Computed values

- Hf4Se3S5 (Cm), atomically thin sheet, 2L: LDA CBM depth below vacuum 5.54 eV
- Cd3SeTe2 (P3m1), Cl_Se defect (site 1 of 2), 1 out of 6: MACE-MPA-0 (machine-learned potential) energy of substitution -0.11 eV
- TiW2 (P-3m1), (11-20)-oriented surface, 11.1 Å slab: GGA-PBE electron work function 4.65 eV
- chalcopyrite magnesium silicon phosphide, In_Si defect, dopant: In, 25%: PBE0 calculated E_gap (HOMO-LUMO) 0.000 eV
- Ga3Al2P2As3 (Imm2), (100)-oriented surface, 6.0 Å slab: LDA ionization potential 5.44 eV
- CrB (chromium monoboride) (Cmcm), C_B defect, 1 out of 12: r²SCAN near-Fermi-level density of states (DOS, window half-width ≈ 0.4 eV) 0.629 states/eV per atom
- Al2PSb (R3m): r²SCAN volume 24.7 Å^3/atom
- LiAgTa2Te6 (C2/m), neutral Te vacancy (next to 2 Li, 3 Ta and 7 Te), 30-atom cell, from the pure elements: r²SCAN (remark: doubtful: it includes the strain energy of another functional's geometry) ΔE_f 1.50 eV